Crystal; Case; Method; Remark; Result
(021) twin grain boundary in MnP-structured NiSi; -; PBEsol + Landauer transport; the same calculation in r2SCAN missed its lab check on pure metals' clean boundaries; "area-normalized resistance 2.35 fΩ m²; average reflection probability R 57.6 %; G/A (Landauer) 0.2449 ×10¹⁵ S/m²"
[110] asymmetric tilt GB, 12.7°, (-6 6 7)/(-7 7 5), in fcc Cu; -; LAK + Landauer transport; "the same calculation in r2SCAN missed its lab check; a lower structure may exist; may depend on the cell's size"; "area-normalized resistance 0.138 fΩ m²; ⟨R⟩ for electrons impinging from the (-6 6 7) grain 13.1 %; ⟨R⟩ for electrons impinging from the (-7 7 5) grain 13.5 %; G/A (Landauer) 0.9660 ×10¹⁵ S/m²"
Al-terminated θ-CuAl2(110) / CsCl-type IrAl(110) junction; bottom-to-top order, 5:8 surface-cell match, maximum strain 0.1%, 22° twist between close-packed rows of successive crystals; PBEsol + Landauer transport; "the same calculation in r2SCAN missed its lab check on sharp joins of pure metals; an idealized interface; may not be converged; a lower structure may exist"; "area-normalized resistance 4.70 fΩ m²; mean probability of reflection for electrons arriving from the underlying CuAl₂ 84.2 %; averaged electron reflection probability from the overlying IrAl side 53.9 %; G/A (Landauer) 0.1469 ×10¹⁵ S/m²"
the Σ51 (772)[1-10] symmetric tilt grain boundary in bcc W; -; PBEsol with spin–orbit coupling + Landauer transport; the same calculation in r2SCAN missed its lab check; "area-normalized resistance 1.82 fΩ m²; average reflection probability R 58.2 %; G/A (Landauer) 0.3204 ×10¹⁵ S/m²"
junction of (111)-oriented fcc rhodium with (0001)-oriented C40-phase NbSi₂; listed bottom to top, 3:1 surface-cell match, strain ≤ 1.5%, close-packed rows parallel; r2SCAN + Landauer transport; "this method missed its lab check on sharp joins of pure metals; an idealized interface; it has moments that may be an artifact"; "area-normalized resistance 2.83 fΩ m²; electron reflection coefficient R (mean), bottom Rh side incidence 89.7 %; averaged electron reflection probability from the overlying NbSi₂ side 36.3 %; G/A (Landauer) 0.2230 ×10¹⁵ S/m²"
the Σ3 (11-1)/(-1-15)[1-10] asymmetric tilt grain boundary in bcc Mo; -; LAK + Landauer transport; the same calculation in r2SCAN missed its lab check; "area-normalized resistance 0.777 fΩ m²; ⟨R⟩ for electrons impinging from the (11-1) grain 47.1 %; ⟨R⟩ for electrons impinging from the (-1-15) grain 48.4 %; G/A (Landauer) 0.6142 ×10¹⁵ S/m²"
(21-32) twin grain boundary in WC-structured TaN; -; LAK + Landauer transport; "the same calculation in r2SCAN missed its lab check on pure metals' clean boundaries; sensitive to the cell, as the crystal has few channels"; "area-normalized resistance 140 fΩ m²; average reflection probability R 78.5 %; G/A (Landauer) 0.005619 ×10¹⁵ S/m²"
the Σ13 (510)[001] symmetric tilt grain boundary in CsCl-type RuAl; -; LDA + Landauer transport; "the same calculation in r2SCAN missed its lab check on pure metals' clean boundaries; its magnetic state is unsure"; "area-normalized resistance 0.606 fΩ m²; average reflection probability R 43.8 %; G/A (Landauer) 0.7233 ×10¹⁵ S/m²"
bcc-W(110)/rs-TaN(111)/bcc-W(110) with an Ta-terminated, 3-atomic-layer TaN film; bottom/middle/top, surface cell ratio 6:5:6, ε_max = 1.3%, in-plane rotation of close-packed rows between adjacent crystals 19° (lower interface), 19° (upper interface); LAK + Landauer transport; "the same calculation in r2SCAN missed its lab check on sharp joins of pure metals; an idealized interface"; "area-normalized resistance 2.92 fΩ m²; average reflection probability R 67.8 %; G/A (Landauer) 0.2323 ×10¹⁵ S/m²"
the Σ33 (441)[1-10] symmetric tilt grain boundary in fcc Au; -; LAK + Landauer transport; the same calculation in r2SCAN missed its lab check; "area-normalized resistance 0.179 fΩ m²; average reflection probability R 13.8 %; G/A (Landauer) 0.7729 ×10¹⁵ S/m²"
the Σ31 (7-32)[11-2] symmetric tilt grain boundary in CsCl-type IrAl; -; r2SCAN + Landauer transport; "this method missed its lab check on pure metals' clean boundaries; may not be converged"; "area-normalized resistance 7.95 fΩ m²; average reflection probability R 71.3 %; G/A (Landauer) 0.08968 ×10¹⁵ S/m²"
Σ75 (7-51)[11-2] symmetric tilt grain boundary in fluorite CoSi2; -; PBEsol + Landauer transport; "the same calculation in r2SCAN missed its lab check on pure metals' clean boundaries; a lower structure may exist"; "area-normalized resistance 1.63 fΩ m²; average reflection probability R 56.9 %; G/A (Landauer) 0.3493 ×10¹⁵ S/m²"
28° asymmetrical (-5 5 -6)//(-1 1 -4) grain boundary of CuAl₂ (θ phase); -; LAK + Landauer transport; the same calculation in r2SCAN missed its lab check on pure metals' clean boundaries; "area-normalized resistance 1.27 fΩ m²; ⟨R⟩ for electrons impinging from the (-5 5 -6) grain 54.2 %; ⟨R⟩ for electrons impinging from the (-1 1 -4) grain 57.6 %; G/A (Landauer) 0.4409 ×10¹⁵ S/m²"
sigma 9 asymmetric [1-10] tilt boundary between the (771) and (-5-57) faces of two fcc Ag grains; -; r2SCAN + Landauer transport; "this method missed its lab check; a lower structure may exist"; "area-normalized resistance 0.208 fΩ m²; ⟨R⟩ for electrons impinging from the (771) grain 17.4 %; ⟨R⟩ for electrons impinging from the (-5-57) grain 13.7 %; G/A (Landauer) 0.7470 ×10¹⁵ S/m²"
the rock-salt TiN(001) / hcp Ru(0001) junction; listed from the bottom up, matched at 11:16 surface cells, strained by up to 1.5%, each crystal's close-packed rows turned from the last one's by 4°; LAK + Landauer transport; "the same calculation in r2SCAN missed its lab check on sharp joins of pure metals; an idealized interface; a lower structure may exist"; "area-normalized resistance 1.13 fΩ m²; mean probability of reflection for electrons arriving from the underlying TiN 52.4 %; average probability that an electron coming from the upper Ru is reflected 68.5 %; G/A (Landauer) 0.5366 ×10¹⁵ S/m²"
bcc-W(110)/Ta₂N/bcc-W(110) with a roughly 10 Å melt-quenched Ta₂N layer; lowest-energy structure of 3 small-cell samples, stack written from bottom to top, close-packed directions parallel; r2SCAN + Landauer transport; "this method missed its lab check on sharp joins of pure metals; a learned potential made the glass; the film is partly ordered"; "area-normalized resistance 3.98 fΩ m²; average reflection probability R 76.1 %; G/A (Landauer) 0.1913 ×10¹⁵ S/m²"